Simulation summary

aqueous Si(OSiH₃)(OH)F-OSiH₃ + HF reaction (Si–O cleavage, SiO₂ cluster model), 3 further explicit waters, etchant at 1 mol/L, associative path | LC-ωPBE-D3(BJ)/SMD//B3LYP-D4 (remark: this method missed its lab check) | Δ‡G at 25 °C (greatest increase from the reactants or any preceding local minimum): 48.8 kJ/mol | log10 of the pseudo-first-order Eyring rate constant per bond in s⁻¹ at 25 °C and 1 mol/L etchant: 4.3
aqueous oxidation of the Si-Si bond of SiH(OH)-Si on an edge of a ten-atom cage cut from silicon and capped with H, as on a (100) face (a cluster model of silicon) by peracetic acid, 3 further explicit waters, etchant at 1 mol/L, multistep oxidation | PBE0-D3(BJ)/SMD//B3LYP-D4 (remark: this method missed its lab check; a lower path may exist) | Δ‡G at 25 °C (greatest increase from the reactants or any preceding local minimum): 73.7 kJ/mol | log10 of the pseudo-first-order Eyring rate constant per bond in s⁻¹ at 25 °C and 1 mol/L etchant: -0.1
acetic acid-induced In–As scission in In(OH)₂(H₂O)-AsH₂ (a cluster mimicking InAs) in aqueous medium, 3 further explicit waters, etchant at 1 mol/L, a path on which the metal first binds the new group | r2SCAN-D4/SMD//B3LYP-D4 (remark: this method missed its lab check; the metal has fewer neighbors than in many solids, so may react far more easily than its film; the metal may hold too few waters; ωB97M-V's barriers on metals are below measured ones) | activation free energy at 25 °C (largest rise from the reactants or any earlier minimum, on or off the pathway): 86.8 kJ/mol | log10 of the pseudo-first-order Eyring rate constant per bond in s⁻¹ at 25 °C and 1 mol/L etchant: -2.4
the aqueous cleavage of the Ge-Ge bond of GeH2(GeH3)-GeH3 (a cluster model of germanium) by HCl, 3 further explicit waters, etchant at 1 mol/L, its parts already together, direct path with no adduct | PBE0-D3(BJ)/SMD//B3LYP-D4 (remark: this method missed its lab check; ωB97M-V's barriers for Ge and SiGe are far above those from measured etch rates) | Δ‡G at 25 °C (greatest increase from the reactants or any preceding local minimum): 143.9 kJ/mol | log10 k (Eyring, per bond, k in s⁻¹, 25 °C, 1 M preassociated etchant): -12.4
the aqueous cleavage of the Si-H bond of Si(SiH3)(PH2)(OH)-H (a cluster model of silicon with phosphorus) by F⁻, 3 further explicit waters, etchant at 1 mol/L, associative path | PBE0-D3(BJ)/SMD//B3LYP-D4 (remark: this method missed its lab check; rough, as its top isn't a saddle) | Δ‡G at 25 °C (greatest increase from the reactants or any preceding local minimum): 81.7 kJ/mol | log10 of the pseudo-first-order Eyring rate constant per bond in s⁻¹ at 25 °C and 1 mol/L etchant: -1.5
Si–C bond cleavage in the SiC or SiCO cluster model Si(OH)₃-CH(SiH₃)₂ by HF₂⁻ in aqueous solution, 3 further explicit waters, etchant at 1 mol/L, associative path | ωB97M-V/C-PCM//B3LYP-D4 (remark: this method missed its lab check) | Δ‡G at 25 °C (greatest increase from the reactants or any preceding local minimum): 116.2 kJ/mol | log10 of the pseudo-first-order Eyring rate constant per bond in s⁻¹ at 25 °C and 1 mol/L etchant: -7.6
cleavage of the Si–O bond by aqueous F⁻ in the Si(OH)₃-OSi(OH)₃ cluster model of SiO₂, 1 further explicit water, etchant at 1 mol/L, associative path | r2SCAN-D4/SMD//B3LYP-D4 (remark: this method missed its lab check; with so few waters the separated reactants lie too high, so the etchant seems too reactive) | Δ‡G at 25 °C (greatest increase from the reactants or any preceding local minimum): 50.6 kJ/mol | log10 of the pseudo-first-order Eyring rate constant per bond in s⁻¹ at 25 °C and 1 mol/L etchant: 3.9
aqueous cleavage of the Ge-Ge bond of Ge(GeH3)(OH)2-GeH3 (a cluster model of germanium) by two HF, 3 further explicit waters, etchant at 1 mol/L, its parts already together, an alternative to the lowest path found, direct path with no adduct | ωB97M-V/C-PCM//B3LYP-D4 (remark: this method missed its lab check; ωB97M-V's barriers for Ge and SiGe are far above those from measured etch rates) | Δ‡G at 25 °C (greatest increase from the reactants or any preceding local minimum): 152.9 kJ/mol